Computed values

wurtzite GaAs in P63mc (-1.5% biaxial strain in the (11-20) plane, other dimensions held) was studied in DFT-HSE06, where its theoretical E_gap equals 1.4 eV. Experiment gives unstrained GaAs (zincblende, F-43m) a band gap of 1.4 eV.